First-principles data

When Hf at an interstitial site in diamond cubic silicon (Fd-3m, No. 227) (spin state with total moment 2 μB for defect charge +2 and 3 μB for defect charge +1) is calculated with hybrid DFT (HSE06) (remark: the spin is unsure; from an extrapolated curve; such barriers missed their lab check, and real ones can be far lower), the classical hole capture barrier at charge +1 from the configuration coordinate diagram is 0.24 eV. We ran hybrid DFT (HSE06) on H at an interstitial site in low quartz (silica) (spin state with total moment 0 μB for defect charge +1 and 1 μB for defect charge 0) (remark: one charge is never the lowest (negative U); the carrier changes its orbital on the way; one vibration describes it poorly; such barriers missed their lab check, and real ones can be far lower) and found that its classical hole capture barrier at charge 0 from the configuration coordinate diagram is 0.04 eV. When interstitial Au in β-Si3N4 (P63/m) (net spin 0 μB at charge +1 and 1 μB at charge 0) is calculated with hybrid DFT (HSE06) (remark: such barriers missed their lab check, and real ones can be far lower), the height of the crossing point above the initial-state minimum in the configuration coordinate diagram, electron capture at q = +1 is 0.58 eV, the Marcus barrier height for electron trapping at the defect with charge +1 is 0.59 eV, the classical hole capture barrier at charge 0 from the configuration coordinate diagram is 2.04 eV and the Eb (Marcus), hole capture, q = 0 is 1.41 eV. We ran DD-r2SCAN on Sr on Hf's site in monoclinic HfO2 (P21/c) (net spin 1 μB at charge -1 and 0 μB at charge -2) (remark: one charge is never the lowest (negative U); such barriers missed their lab check, and real ones can be far lower) and found that its height of the crossing point above the initial-state minimum in the configuration coordinate diagram, electron capture at q = -1 is 1.37 eV. When a missing Si atom in 3C-silicon carbide (F-43m, No. 216) (total spin moment of 2 μB in the 0 charge state and 3 μB in the -1 charge state, with a metastable structure in the 0 charge state) is calculated with HISS (remark: may be a broken-symmetry spin state; such barriers missed their lab check, and real ones can be far lower), the height of the crossing point above the initial-state minimum in the configuration coordinate diagram, electron capture at q = 0 is 0.48 eV, the Marcus barrier height for electron trapping at the defect with charge 0 is 0.47 eV, the classical hole capture barrier at charge -1 from the configuration coordinate diagram is 2.49 eV and the Eb (Marcus), hole capture, q = -1 is 2.44 eV. We ran DFT (r2SCAN) on Pt on Ga's site in wurtzite GaN (P63mc) (net spin 2 μB at charge +1 and 3 μB at charge 0) (remark: such barriers missed their lab check, and real ones can be far lower) and found that its height of the crossing point above the initial-state minimum in the configuration coordinate diagram, electron capture at q = +1 is 0.60 eV, its Marcus barrier height for electron trapping at the defect with charge +1 is 0.81 eV and its Eb (Marcus), hole capture, q = 0 is 0.01 eV. We ran HISS on Si on Ga's site next to a vacancy of O in InGaZnO4 (P2/m) (with its cations ordered, on the O site with 2 Ga + 2 Zn neighbours at a mean 1.99 Å, net spin 1 μB at charge +2 and 0 μB at charge +1, in a metastable form at charge +2) (remark: one charge is never the lowest (negative U); the pair isn't bound at some charges; such barriers missed their lab check, and real ones can be far lower) and found that its height of the crossing point above the initial-state minimum in the configuration coordinate diagram, electron capture at q = +2 is 0.03 eV, its Marcus barrier height for electron trapping at the defect with charge +2 is 0.01 eV, its classical hole capture barrier at charge +1 from the configuration coordinate diagram is 0.16 eV and its Eb (Marcus), hole capture, q = +1 is 0.17 eV. When C on the O site in monoclinic gallium oxide (O site surrounded by 3 Ga atoms averaging 1.91 Å away, m_tot(q = +4) = 0 μB, m_tot(q = +3) = 1 μB, q = +4 not in its ground-state configuration) is calculated with HISS (remark: it has rearranged away from the named sites; one charge is never the lowest (negative U); an unsure charge correction; from an extrapolated curve; such barriers missed their lab check, and real ones can be far lower), the height of the crossing point above the initial-state minimum in the configuration coordinate diagram, electron capture at q = +4 is 0.14 eV.